Computed values

Os7 Pr22 Th1 Tl4 (space group Cmc21) / DFT (r2SCAN) / enthalpy of formation -0.2 eV/atom
Cl9 Cs3 Rh2 (space group P63/mmc) / a photodiode's simulation (drift-diffusion, with HSE06's gap and AMSET on r2SCAN's bands) (remark: for evenly absorbed light, since the calculation absorbs none) / photodiode cut-off frequency 0.09 GHz / J_sat 22.4 A/cm²